Calculated properties

Compound & Case & Theory & Remark & Result \\
\hline
aqueous-phase reaction of F⁻ with the tin silicate model cluster SiF$_3$–OSn(OH)$_3$ that breaks the Si–O bond & plus 3 explicit H2O, etchant conc. 1 M, proceeding associatively & r²SCAN-D4/SMD//B3LYP-D4 & this method missed its lab check; includes the metal's uptake of water; the metal may hold too few waters; forms with a further bridge, which can be much lower, were left out & Gibbs free energy of association of the separated reactants into the reactant complex at 25 °C -59.4 kJ/mol; Gibbs free energy of the first transition state (Si-F bond formation) relative to the separated reactants at 25 °C -47.3 kJ/mol; Gibbs free energy at 25 °C of adduct intermediate Int1 referenced to the infinitely separated reactants -65.2 kJ/mol; ΔG‡ of TS2 (2 H transfers) measured from the separated reactants at 25 °C -49.6 kJ/mol; ΔG of the second intermediate vs. separated reactants (adduct, 25 °C) -63.0 kJ/mol; Gibbs free energy of TS3 (Si-O bond formation) relative to the separated reactants at 25 °C -44.6 kJ/mol \\
reaction in which aqueous H$_2$O$_2$ oxidizes the silicon–silicon bond of the SiF$_3$-Si(SiH$_3$)(GeH$_3$)$_2$ cluster model for SiGe & multistep oxidation in 1 M etchant with 3 extra explicit solvent waters & ωB97M-V/C-PCM//B3LYP-D4 & this method missed its lab check & Gibbs free energy of association of the separated reactants into the reactant complex at 25 °C 31.0 kJ/mol; ΔG‡(TS1) vs. separated reactants (Si–O formation + H transfer, 25 °C) 39.0 kJ/mol; free energy of the adduct intermediate relative to the isolated reactants at 25 °C 46.3 kJ/mol; Gibbs energy of the second transition state relative to the separated reactants (2 Si-O bonds form, Si-Si breaks, O-O breaks and H transfer, 25 °C) 76.3 kJ/mol; Gibbs free energy change from the separated reactants to the product complex at 25 °C -478.0 kJ/mol \\
the aqueous cleavage of the Mo-O bond of MoO2(OH)-OMoO2OH (a cluster model of MoO3) by two HF & 3 further explicit waters, etchant at 1 mol/L, its parts already together, a path on which the metal first binds the new group & PBE0-D3(BJ)/SMD//B3LYP-D4 & this method missed its lab check; includes the metal's uptake of water; the metal may hold too few waters; forms with a further bridge, which can be much lower, were left out & Gibbs free energy of association of the separated reactants into the reactant complex at 25 °C 20.1 kJ/mol; Gibbs free energy of the first transition state (Mo-F bond formation) relative to the separated reactants at 25 °C 34.3 kJ/mol; G$_{rel}$ of the 1st intermediate (intact bond, new metal-bound group other than H2O, T = 25 °C, referenced to separated reactants) 10.8 kJ/mol; ΔG‡ for Mo-O bond cleavage via TS3 measured from the separated reactants at 25 °C 26.2 kJ/mol \\
H$_3$PO$_4$-mediated Si–N bond hydrolysis in SiF$_3$–N(CH$_3$)$_2$ (SiCN cluster model) in water & plus 3 explicit H2O, etchant conc. 1 M, proceeding associatively & ωB97M-V/C-PCM//B3LYP-D4 & this method missed its lab check & Gibbs free energy of association of the separated reactants into the reactant complex at 25 °C 28.3 kJ/mol; ΔG‡(TS1) vs. separated reactants (Si–O formation + H transfer, 25 °C) 37.5 kJ/mol; Gibbs free energy at 25 °C of adduct intermediate Int1 referenced to the infinitely separated reactants -46.4 kJ/mol; ΔG$_{TS2}$ relative to the free reactants (Si-O bond forming, T = 25 °C) -19.2 kJ/mol; ΔG of the second intermediate vs. separated reactants (adduct, 25 °C) -61.9 kJ/mol; ΔG of TS3 vs. separated reactants (Si-O bond breaking, 2 H transfers, 25 °C) -1.8 kJ/mol \\
the aqueous cleavage of the Si-O bond of Si(CH3)(OH)2-OSiH3 (a cluster model of a low-k organosilicate) by water (helped by acetic acid) & 3 further explicit waters, etchant at 1 mol/L, associative path & LC-ωPBE-D3(BJ)/SMD//B3LYP-D4 & this method missed its lab check & Gibbs free energy of association of the separated reactants into the reactant complex at 25 °C 17.0 kJ/mol; free energy of the adduct intermediate relative to the isolated reactants at 25 °C 71.2 kJ/mol; G$_{rel}$ of the second TS (Si–O bond rupture with 2 H transfers, 25 °C, isolated reactants = 0) 91.0 kJ/mol; Gibbs free energy change from the separated reactants to the product complex at 25 °C 22.2 kJ/mol \\
the aqueous cleavage of the Ti-N bond of TiF3-NH2 (a cluster model of the oxidised surface of a nitride of Ti) by HF2⁻ & 3 further explicit waters, etchant at 1 mol/L, a path on which the metal first binds the new group & ωB97M-V/C-PCM//B3LYP-D4 & this method missed its lab check; includes the metal's uptake of water; the metal may hold too few waters & Gibbs free energy of association of the separated reactants into the reactant complex at 25 °C -112.2 kJ/mol; Gibbs free energy of the first transition state (Ti-F bond formation) relative to the separated reactants at 25 °C -73.0 kJ/mol; G$_{rel}$ of the intermediate after coordination of a new non-water ligand to the metal and before bond cleavage (25 °C, reference: separated reactants) -135.5 kJ/mol; ΔG‡(TS2) with respect to the separated reactants for Ti–N bond scission at 25 °C -88.1 kJ/mol; Gibbs free energy change from the separated reactants to the product complex at 25 °C -163.5 kJ/mol \\
the aqueous cleavage of the Si-O bond of Si(NH2)2(OH)-OSiH3 (a cluster model of silicon oxynitride) by HF with H3PO4 & 3 further explicit waters, etchant at 1 mol/L, its parts already together, associative path & r²SCAN-D4/SMD//B3LYP-D4 & this method missed its lab check & Gibbs free energy of association of the separated reactants into the reactant complex at 25 °C -16.6 kJ/mol; Gibbs free energy at 25 °C of adduct intermediate Int1 referenced to the infinitely separated reactants -59.2 kJ/mol; Gibbs free energy of the second transition state (H transfer) relative to the separated reactants at 25 °C -59.3 kJ/mol; ΔG of the second intermediate vs. separated reactants (adduct, 25 °C) -87.3 kJ/mol; Gibbs free energy of TS3 (Si-O bond formation) relative to the separated reactants at 25 °C -45.6 kJ/mol; relative free energy ΔG of the adduct INT3 at 25 °C with the separated reactants as reference -78.9 kJ/mol \\
Si–N bond cleavage in SiF$_3$-N(CH$_3$)SiH$_3$ (a cluster model of SiCN) by HF in aqueous solution & plus 3 explicit H2O, etchant conc. 1 M, proceeding associatively & PBE0-D3(BJ)/SMD//B3LYP-D4 & this method missed its lab check & Gibbs free energy of association of the separated reactants into the reactant complex at 25 °C 32.3 kJ/mol; ΔG‡(TS1) vs. separated reactants (Si–F formation + H transfer, 25 °C) 38.8 kJ/mol; Gibbs free energy at 25 °C of adduct intermediate Int1 referenced to the infinitely separated reactants 10.5 kJ/mol; ΔG of the second intermediate vs. separated reactants (adduct, 25 °C) -19.6 kJ/mol; Gibbs free energy of TS3 (Si-O bond formation) relative to the separated reactants at 25 °C -4.4 kJ/mol; relative free energy ΔG of the adduct INT3 at 25 °C with the separated reactants as reference -42.0 kJ/mol \\
the aqueous cleavage of the Si-O bond of SiF-O at a corner of the cube Si8O12, whose other corners bear H (a cluster model of SiO2) by HF with H3O⁺ & 3 further explicit waters, etchant at 1 mol/L, its parts already together, associative path & LC-ωPBE-D3(BJ)/SMD//B3LYP-D4 & this method missed its lab check & Gibbs free energy of association of the separated reactants into the reactant complex at 25 °C 32.1 kJ/mol; ΔG‡(TS1) vs. separated reactants (Si–F formation + H transfer, 25 °C) 77.7 kJ/mol; free energy of the adduct intermediate relative to the isolated reactants at 25 °C 64.1 kJ/mol; Gibbs free energy of TS2 (Si–O bond cleavage with H transfer) relative to the separated reactants at 25 °C 63.7 kJ/mol; Gibbs free energy change from the separated reactants to the product complex at 25 °C 29.2 kJ/mol \\
Si–C bond-breaking reaction of SiF$_3$-CH$_2$Si(OH)$_3$ (a cluster modeling SiC or SiCO) with HF$_2$⁻ in water & plus 3 explicit H2O, etchant conc. 1 M, proceeding associatively & r²SCAN-D4/SMD//B3LYP-D4 & this method missed its lab check & Gibbs free energy of association of the separated reactants into the reactant complex at 25 °C -0.3 kJ/mol; ΔG‡(TS1) vs. separated reactants (Si–F formation + H transfer, 25 °C) 8.6 kJ/mol; Gibbs free energy at 25 °C of adduct intermediate Int1 referenced to the infinitely separated reactants -16.8 kJ/mol; ΔG(separated reactants → TS2) for Si–F bond formation with transfer of H at 25 °C 19.4 kJ/mol; ΔG of the second intermediate vs. separated reactants (adduct, 25 °C) 3.0 kJ/mol; Gibbs energy of the third transition state relative to the separated reactants (Si-C breaks and 3 H transfers, 25 °C) 76.0 kJ/mol \\
reaction of H$_3$O⁺(aq) with the SiO$_2$ model cluster Si(OSiH$_3$)F$_2$-OSiH$_3$ that hydrolyzes the Si–O bond & plus 6 explicit H2O, etchant conc. 1 M, proceeding associatively & PBE0-D3(BJ)/SMD//B3LYP-D4 & this method missed its lab check; probably too high, as the hydronium must stay beside the bond & Gibbs free energy of association of the separated reactants into the reactant complex at 25 °C 34.7 kJ/mol; Gibbs free energy of the first transition state (Si-O bond formation) relative to the separated reactants at 25 °C 62.7 kJ/mol; Gibbs free energy at 25 °C of adduct intermediate Int1 referenced to the infinitely separated reactants 45.7 kJ/mol; Gibbs free energy of the second transition state (H transfer) relative to the separated reactants at 25 °C 49.9 kJ/mol; ΔG of the second intermediate vs. separated reactants (adduct, 25 °C) 46.9 kJ/mol; ΔG(TS3, H transfer) vs. separated reactants at 25 °C 56.2 kJ/mol \\
aqueous cleavage of the Ga-O bond of Ga(OH)2(H2O)-OZn(OH)(H2O)2 (a cluster model of an oxide of In, Ga, Zn or Sn, such as IGZO or ITO) by H2O2 (keeping its O-O bond) & 3 additional explicit water molecules, 1 M etchant, pathway in which the metal first binds the incoming group & PBE0-D3(BJ)/SMD//B3LYP-D4 & this method missed its lab check; includes the metal's uptake of water; the metal may hold too few waters; forms with a further bridge, which can be much lower, were left out & Gibbs free energy of association of the separated reactants into the reactant complex at 25 °C -13.1 kJ/mol; ΔG‡(TS1) vs. separated reactants (Ga–O formation + H transfer, 25 °C) 16.3 kJ/mol; G$_{rel}$ of the intermediate after coordination of a new non-water ligand to the metal and before bond cleavage (25 °C, reference: separated reactants) 8.3 kJ/mol; ΔG‡(TS2) with respect to the separated reactants for Ga–O bond scission at 25 °C 38.9 kJ/mol \\